With DFT (r2SCAN), we obtain for KLi3Pa4O12 (Im-3) a shortest Li–O distance of 2.16 Å, a shortest Pa–O distance of 2.18 Å and a shortest K–O distance of 2.92 Å.